First-principles data

| Crystal | Symmetry | System | Method | Result |
|---|---|---|---|---|
| MnCuP$_2$O$_7$ | C2 | - | r2SCAN+U | EFG tensor eigenvalue V$_{zz}$ for Cu -19.2 ×10²¹ V/m²; EFG asymmetry parameter η at the Cu site 0.01; magnitude of the Cu quadrupole coupling constant 102 MHz; highest pure quadrupole resonance frequency of copper 50.9 MHz; EFG tensor eigenvalue V$_{zz}$ for Mn 8.48 ×10²¹ V/m²; EFG asymmetry parameter η at the Mn site 0.20 |
| Sr$_6$P$_3$O$_2$ | I4/mmm | - | r2SCAN+rVV10 | P 3p orbital occupancy per atom 4.8; occupied P 3p band center relative to the Fermi level -0.69 eV; O 2p orbital occupancy per atom 5.4; occupied O 2p band center relative to the Fermi level -2.26 eV |
| HfZrFeCo | F-43m | - | r2SCAN | interband imaginary permittivity ε″ at 0.5 eV 38; interband imaginary permittivity ε″ at 0.75 eV 17; interband imaginary permittivity ε″ at 1 eV 15; interband imaginary permittivity ε″ at 1.25 eV 14; interband imaginary permittivity ε″ at 1.5 eV 14; interband imaginary permittivity ε″ at 2 eV 23 |
| Ba(NO3)Cl | Pnma | - | r2SCAN | computed energy band gap 3.73 eV |
| PuTe$_2$ | P4/nmm | - | r2SCAN+rVV10 | L* 64; CIE 1976 a* coordinate 10; CIELAB b* 4; C* (CIELAB color) 10 |
| Mn$_4$NbP$_2$ | P4$_2$/mnm | - | r2SCAN | niobium 4d density of states at the Fermi energy per eV per niobium atom 0.84; manganese 3d density of states at the Fermi energy per eV per manganese atom 0.67; phosphorus 3p density of states at the Fermi energy per eV per phosphorus atom 0.055 |
| Bi$_3$SnBa$_2$ | Pnma | - | r2SCAN+rVV10 | EFG tensor eigenvalue V$_{zz}$ for Sn -12.0 ×10²¹ V/m²; EFG asymmetry parameter η at the Sn site 0.24 |
| Ru$_2$RbCsS$_4$ | Cm | 99Ru Mössbauer spectroscopy | r2SCAN+rVV10 | ruthenium isomer shift referenced to metallic ruthenium -0.28 mm/s; Mössbauer quadrupole coupling of ruthenium -1.09 mm/s; EFG tensor eigenvalue V$_{zz}$ for Ru -14.0 ×10²¹ V/m²; EFG asymmetry parameter η at the Ru site 0.02 |
| C$_5$H$_{10}$Cl$_2$O$_2$ | Cc | - | r2SCAN+rVV10 shifted to the HSE06 gap | refractive index in the long-wavelength limit 1.61; high-frequency dielectric constant ε$_∞$ 2.59; index of refraction n for 589 nm light 1.62; optical anisotropy Δn in the long-wavelength limit 0.062; birefringence (λ = 589 nm) 0.065; Abbe number (ν$_d$) 68 |
| Pr5Ni6In11 | Cmmm | - | r2SCAN | resistivity × MFP, worst axis 80.3 ×10⁻¹⁶ Ω m² |
| BiAc$_2$K$_3$S$_6$ | C2/m | - | HSE06 | computed energy band gap 3.81 eV |
| Cs2AgPuCl6 | Fm-3m | - | HSE06 | computed energy band gap 3.14 eV |
| C$_8$H$_{13}$Br$_2$NO$_4$ | P2$_1$ | - | r2SCAN+rVV10 | incompressibility 12 GPa |
| Hf2Co17 | R-3m | - | r2SCAN | computed SOC-corrected band gap 0.00 eV |
| Rh$_2$CrTe$_4$ | C2/m | - | r2SCAN | stiffness coefficient c$_{44}$ 45.2 GPa; stiffness coefficient c$_{55}$ 35.7 GPa; stiffness coefficient c$_{66}$ 34.0 GPa; stiffness coefficient c$_{15}$ -20.7 GPa; stiffness coefficient c$_{25}$ -0.5 GPa; stiffness coefficient c$_{35}$ -8.6 GPa |
| Zn$_5$Rh$_6$Ti | Cmmm | - | r2SCAN | bare intraband plasma frequency ħω_p 4.81 eV; minimum principal-axis bare plasma energy ħω_p,min 4.36 eV; lowest bulk plasmon energy 18.87 eV; solar absorptance of an opaque sample 41 %; daylight transmittance of a 10 nm film 22 %; width of the hyperbolic frequency range 0.00 eV |